Simulation summary

crystal, symmetry, case, functional, remark, result
Si(001)-(2×1) surface terminated with hydrogen except at the reaction site, -, "band of the antisymmetric deformation of SiH3 bonded to Ge (4 modes per cell) at the reacting site after the step Si2H6(g) → SiH3* + SiH3* (at the two atoms of one dimer (bare Ge and bare Ge)), 2.4 nm² per periodic cell", GGA-PBEsol, the product may have lower forms, harmonic wavenumber (intensity-weighted mean) 887 cm-1
Ru, P6_3/mmc, In on Ru's site at the I2 stacking fault on (0001), RPBE on r2SCAN geometries, not checked against measurements; the reference site may not be converged, "segregation energy (on the site nearest the fault plane, negative if bound) -0.773 eV"
gas-phase oxygen atom transfer (OAT) reaction of MoOF4 with CO forming MoF4 and CO2, -, -, ωB97M-V//ωB97X-D3(BJ), "this method missed its lab check on activation energies; spin-contaminated; part of the path wasn't followed, so the barrier may be higher", "transition-state enthalpy at 298 K (relative to the separated reactants, singlet path) 198.2 kJ/mol"
Ge-I, -, "substitutional Co (Co_Ge), N↑ − N↓ equivalent to 0 μB at q = +1 and 1 μB at q = 0", DD-r2SCAN, "may be a broken-symmetry spin state; one charge would lose its carrier to a band; this level is far from its measurements; such barriers missed their lab check, and real ones can be far lower", classical capture barrier from the configuration-coordinate curves (hole capture at charge 0) 0.67 eV; Marcus capture barrier (hole capture at charge 0) 0.71 eV
α-quartz SiO2(0001) with 9.7 geminal silanols per nm², -, "band of the O-H stretch of hydrogen-bonded OH bonded to Si (the higher in wavenumber of 2 such; 7 modes per cell), 1.4 nm² per periodic cell", GGA-PBEsol, "not checked against measurements; rough, from few k-points", "infrared intensity (per cell, summed over both in-plane directions) 6600 km/mol"
"the aqueous conversion of [HfF3(OH)(H2O)2] (octahedral, singlet) to [HfF3(OH)(H2O)3] (capped octahedral, singlet)", -, balanced by liquid water, LC-ωPBE-D3(BJ)/SMD//B3LYP-D4 with no outer waters, not checked against measurements, standard Gibbs energy change at 25 °C 36.0 kJ/mol
a-InGaZnO4, -, "In atom (neighbours O at 2.01, 2.05, 2.08, 2.30 and 2.34 Å; nearest metal Ga at 3.14 Å; 4.95 Å from the defect) at an O vacancy holding two H (charge +1; as two H on metals; the missing O was bonded to 1 Ga and 2 Zn; nearest metals Zn at 1.7 Å, Zn at 2.6 Å, Ga at 3.5 Å, Zn at 3.5 Å and Zn at 3.5 Å)", r²SCAN, a learned potential made the glass; this form is never the stable one in HSE06, net s spin on the atom (in its PAW sphere) 0.001 electrons; net p spin on the atom (in its PAW sphere) 0.001 electrons; net d spin on the atom (in its PAW sphere) 0.000 electrons
non-crystalline In–Ga–Zn oxide with [In]:[Ga]:[Zn] = 2:1:1, -, "O atom (bonded to 3 In and 1 Ga; 3.07 Å from the defect) at an O vacancy (charge 0; the missing O was bonded to 2 Ga and 1 Zn; nearest metals Zn at 1.5 Å, Ga at 1.6 Å, Ga at 2.3 Å, Ga at 2.5 Å and Ga at 3.4 Å)", r²SCAN, such values missed their lab check; a learned potential made the glass, quadrupole coupling C_Q of ¹⁷O 1.97 MHz; field-gradient asymmetry η 0.87
Rh(acac)(CO)2 adsorbed on Si-terminated MnP-type RhSi(011) (axes b < a < c), -, acac: acetylacetonate, rev-vdW-DF2, -, longest C-O bond length within the adsorbate 1.34 Å; longest Rh-C bond length within the adsorbate 2.05 Å
"initially bare monoclinic HfO2(-111), then modified (added HCl: 3.1 per nm²)", -, "recoil ejection of Cl from the surface, PKA: outermost Cl with 1 Cl–Hf bond to the surface, direction: outward normal, cell: 1.31 nm², temperature: 0 K", r2SCAN molecular dynamics, not checked against measurements; the fragment may still share charge with the slab where its flight was stopped, outward kinetic energy left to the Cl once it has escaped (estimated after a recoil of 6.016 eV) 0.06 eV
electron-attachment-induced cleavage of vapor-phase SiOF(OH) into neutral SiF(OH) and the atomic oxygen anion, -, -, ωB97M-V//ωB97X-D3(BJ), not checked against measurements, thermochemical threshold energy at 0 K 3.88 eV
Co(N2H4)(H2O)5²⁺ (aq), -, "octahedral, quartet, ligand bound by 1 amine N; ligand, in any protonation state: hydrazine", B3LYP-D4/C-PCM with no outer waters, -, highest harmonic wavenumber 3827 cm-1
"Hf0.5Zr0.5O2 with the monoclinic P21/c structure, Mn acceptors on 6.25% of the cation sublattice, O-site vacancies (3.12%) providing charge compensation", -, "fully relaxed, single Hf15Zr15Mn2O62 SQS", r²SCAN, not checked against measurements, shortest edge of the pseudocubic cell 5.141 Å; middle edge of the pseudocubic cell 5.197 Å; longest edge of the pseudocubic cell 5.311 Å
"free-standing Hf0.5Zr0.5O2 slab (parent phase: monoclinic P21/c, orientation: (111), cation layers: 3)", -, "alternating Hf and Zr planes, bare surfaces", r2SCAN+rVV10, not checked against measurements; the k-mesh can miss a band edge, ionisation energy (mean of both faces) 7.08 eV; electron affinity (mean of both faces) 2.77 eV; theoretical band gap (counting any surface states) 4.3 eV
"HfO2 with the monoclinic P21/c structure, In acceptors on 12.5% of the cation sublattice, O-site vacancies (3.12%) providing charge compensation", -, "fully relaxed, single Hf28In4O62 SQS", r2SCAN+rVV10, -, monoclinic angle 99.1 degrees; volume per cation site 34.61 Å³
antipolar orthorhombic (Pbca) Hf0.75Zr0.25O2 with uncompensated vacancies on 1.56% of the O sites, -, "stress-free, one quasi-random Hf24Zr8O63 cell", r2SCAN+rVV10, -, volume per cation site 33.01 Å³